4H-SiC (P63mc) with Pb on 6.25% of the C sites (3.0×10²¹ cm⁻³), periodic array of neutral dopants, site beside 4 Si (hexagonal), at the undoped r2SCAN lattice, site symmetry 3m, no spin-orbit coupling | TASK on r2SCAN geometries (remark: not checked against measurements; the structure may be peculiar to so small a cell; another form is close in energy, and other methods may prefer it; the doped cell is a semimetal) | calculated mean energy of the third-lowest impurity band in the gap (above the valence band edge): 2.93 eV | calculated bottom of the third-lowest impurity band in the gap (above the valence band edge): 2.53 eV | calculated top of the third-lowest impurity band in the gap (above the valence band edge): 3.54 eV | filling of the third-lowest impurity band in the gap: 19 % | share on Pb of the third-lowest impurity band in the gap: 35 % | share on Pb's neighbors of the third-lowest impurity band in the gap: 23 %